Simulation summary

r2SCAN+rVV10 gives the copper tantalum vanadium telluride Cu6TaVTe8 (space group No. 115) a bulk-to-shear modulus ratio of 1.60, a longitudinal sound velocity of 3.22 km/s, a vt of 1.88 km/s, a Debye velocity of 2.08 km/s, a TD of 211 K and a κph,min of 0.45 W m-1 K-1. r2SCAN meta-GGA predicts that cesium fluorosulfate (CsSO3F) (space group No. 14) has a bulk-to-shear modulus ratio of 2.12, a longitudinal sound velocity of 2.88 km/s, a vt of 1.55 km/s, a Debye velocity of 1.73 km/s, a TD of 194 K and a κph,min of 0.47 W m-1 K-1. r2SCAN+U predicts that C-type cerous oxide has a bulk-to-shear modulus ratio of 2.71, a longitudinal sound velocity of 5.43 km/s, a vt of 2.70 km/s, a Debye velocity of 3.03 km/s, a TD of 346 K and a κph,min of 0.89 W m-1 K-1. r2SCAN meta-GGA gives FeNi5Al6 intermetallic (space group No. 65) (remark: metallic, and in good metals electrons carry most of the heat) a bulk-to-shear modulus ratio of 1.85, a longitudinal sound velocity of 7.00 km/s, a vt of 3.93 km/s, a Debye velocity of 4.37 km/s, a TD of 572 K and a κph,min of 1.6 W m-1 K-1. r2SCAN+U predicts that the barium iron palladium oxide Ba2FePdO6 (space group No. 225) has a bulk-to-shear modulus ratio of 1.97, a longitudinal sound velocity of 6.13 km/s, a vt of 3.37 km/s, a Debye velocity of 3.76 km/s, a TD of 477 K and a κph,min of 1.3 W m-1 K-1. r2SCAN meta-GGA predicts that Y2WIr3 intermetallic (space group No. 194) (remark: metallic, and in good metals electrons carry most of the heat) has a bulk-to-shear modulus ratio of 2.49, a longitudinal sound velocity of 4.69 km/s, a vt of 2.40 km/s, a Debye velocity of 2.69 km/s, a TD of 304 K and a κph,min of 0.76 W m-1 K-1. r2SCAN+U predicts that the manganese scandium oxide MnSc6O12 (space group No. 148) has a bulk-to-shear modulus ratio of 2.06, a longitudinal sound velocity of 8.68 km/s, a vt of 4.71 km/s, a Debye velocity of 5.26 km/s, a TD of 705 K and a κph,min of 2.0 W m-1 K-1. r2SCAN meta-GGA gives Ca3Al2N4 (space group P21/c) a bulk-to-shear modulus ratio of 1.50, a longitudinal sound velocity of 8.25 km/s, a vt of 4.90 km/s, a Debye velocity of 5.43 km/s, a TD of 677 K and a κph,min of 1.8 W m-1 K-1. r2SCAN+rVV10 predicts that (ClO2)RuF6 (space group No. 13) has a bulk-to-shear modulus ratio of 1.86, a longitudinal sound velocity of 3.09 km/s, a vt of 1.73 km/s, a Debye velocity of 1.92 km/s, a TD of 240 K and a κph,min of 0.64 W m-1 K-1. r2SCAN meta-GGA predicts that Ti5ZnAl2 intermetallic (space group No. 139) (remark: metallic, and in good metals electrons carry most of the heat) has a bulk-to-shear modulus ratio of 1.60, a longitudinal sound velocity of 6.00 km/s, a vt of 3.51 km/s, a Debye velocity of 3.89 km/s, a TD of 459 K and a κph,min of 1.1 W m-1 K-1. r2SCAN+U gives YCrGeO5 (space group No. 55) a bulk-to-shear modulus ratio of 1.96, a longitudinal sound velocity of 7.52 km/s, a vt of 4.15 km/s, a Debye velocity of 4.62 km/s, a TD of 618 K and a κph,min of 1.8 W m-1 K-1. r2SCAN meta-GGA predicts that La3RuAu2 intermetallic (space group No. 65) (remark: metallic, and in good metals electrons carry most of the heat) has a bulk-to-shear modulus ratio of 6.76, a longitudinal sound velocity of 2.97 km/s, a vt of 1.04 km/s, a Debye velocity of 1.19 km/s, a TD of 120 K and a κph,min of 0.33 W m-1 K-1.